DFT results

| crystal | symmetry | system | functional | remark | initial-state In 3d core-level shift (CLS, binding-energy scale) from the perfect lattice for one atom in the shell 3.1 Å from the defect center, ranked 3rd of the shell's 3 site classes by decreasing value [eV] | In 3d BE(defective) − BE(pristine), initial state only, single atom, 2nd highest value of 3 kinds of site at 3.1 Å from the defect centre [eV] | initial-state In 3d BE shift vs. pristine bulk (one atom at 3.1 Å from the defect center, highest-valued of 3 distinct environments there) [eV] | initial-state In 3d core-level binding-energy shift relative to the perfect crystal (single atom 3.7 Å from the defect center, lower value of the 2 inequivalent sites at that distance) [eV] | In 3d BE(defective) − BE(pristine), initial state only, single atom, higher-valued of 2 kinds of site at 3.7 Å from the defect centre [eV] | In 3d binding energy shift relative to defect-free bulk in the initial-state approximation (single atom 3.9 Å from the defect centre) [eV] |
|---|---|---|---|---|---|---|---|---|---|---|
| bixbyite In2O3 | Ia-3 | N on O's site next to Ti on In's site, charge +2, on the In site with 6 O at 2.13 to 2.23 Å | DFT-r2SCAN | such values missed their lab check, which had only other elements | 0.55 | 0.66 | 0.92 | 0.73 | 0.80 | 0.88 |